Simulation summary

We ran HSE06 hybrid DFT on LiCsO (Cmce) and found that its calculated smallest direct gap is 2.43 eV, its calculated band gap with SOC is 2.41 eV, its mass density is 3.66 g/cc and its energy above the convex hull of competing phases is 23 meV/atom. When Mg3Be4Te7 (P3m1) is calculated with r2SCAN meta-GGA, the calculated smallest direct gap is 0.96 eV. When Hf$_{2}$MgLi$_{2}$N$_{4}$ (P6$_{3}$/mmc) is calculated with HSE06 hybrid DFT, the calculated smallest direct gap is 3.23 eV and the calculated band gap with SOC is 2.46 eV. When W$_{4}$Bi$_{2}$SeS$_{7}$Cl$_{6}$ (P3) is calculated with HSE06 hybrid DFT, the calculated smallest direct gap is 2.05 eV.